compound  symmetry  method  volume [Å³ per atom]
Pt3HfB  #221  MACE-MPA-0 (machine-learned potential)  15.6